compound & symmetry & system & method & remark & result \\
\hline
orthorhombic barium sulfate (BaSO$_{4}$) & Pnma & neutral vacant sulfur site, pure-element reservoirs, 48-atom supercell & HSE & doubtful: it includes the strain energy of another functional's geometry & energy of formation 14.76 eV \\
hexagonal AgInSr & P$\bar{6}$2m & - & vdW-DF-cx & doubtful: it includes the strain energy of another functional's geometry & formation energy -0.43 eV/atom \\
monoclinic In$_{2}$SeTe & P2/m & - & vdW-DF2 & - & G$_{Hill}$ 6.96 GPa; aggregate Young's modulus Y (VRH) 18.51 GPa; highest zone-center phonon frequency of the computed cell 182.5 cm⁻¹; polycrystalline Poisson's ratio ν (Hill average) 0.330 \\
triclinic Ag$_{2}$Mg$_{13}$ & P$\bar{1}$ & - & HSE & - & average DOS within approximately ±0.4 eV of the Fermi level 0.302 states/eV per atom \\